Calculated properties

PBE+D3(BJ) run on 1T-niobium disulfide, neutral interstitial sulfur, (0001) biaxial strain ε = +1%, 27-atom cell, Nb-rich limit finished: formation energy E_f = 3.82 eV
DFT-PBE run on LaPd3Se4 [Pm-3n, no. 223], neutral antisite palladium on the selenium sublattice, 32-atom simulation cell, with respect to the elemental phases finished: formation energy E_f = 2.00 eV